{"compound": "CaSn2O4", "space_group": "Imma", "system": "As(Sn) (2-fold site), As doping level: 25%", "method": "HSE06", "a [angstrom]": 6.131, "lattice constant b [angstrom]": 7.642, "lattice parameter c [angstrom]": 9.533, "doped-site bond distance d_avg, averaged over the 2 nearest neighbours [angstrom]": 1.805, "volume change per atom [%]": 3.370}
{"compound": "Hf2CuAs4", "space_group": "P-4m2", "system": "Ni substituting for Cu, 1 in 4", "method": "r2SCAN", "a [angstrom]": 3.754, "lattice parameter c [angstrom]": 8.947, "doped-site bond distance d_avg, averaged over the 4 nearest neighbours [angstrom]": 2.325, "volume change per atom [%]": -1.185}
{"compound": "SnGe2N4", "space_group": "I-42d", "system": "In(Sn), 1-in-4 replacement", "method": "r2SCAN", "a [angstrom]": 7.017, "lattice parameter c [angstrom]": 7.120, "doped-site bond distance d_avg, averaged over the 4 nearest neighbours [angstrom]": 2.100, "volume change per atom [%]": 0.912}
{"compound": "Y2PdAg", "space_group": "Fm-3m", "system": "Pb(Ag), Pb doping level: 12.5%", "method": "r2SCAN", "a [angstrom]": 7.149, "doped-site bond distance d_avg, averaged over the 8 nearest neighbours [angstrom]": 3.173, "volume change per atom [%]": 1.401}